First-principles data

BF3 adsorbed on silicon (100)-(2×1) terminated with one F per dimer atom, molecularly adsorbed at 0.85 per nm² by r2SCAN+rVV10 → minimum non-bonding separation of adsorbate B from surface F 2.39 Å, largest adsorption-induced change in B-F bond length 0.017 Å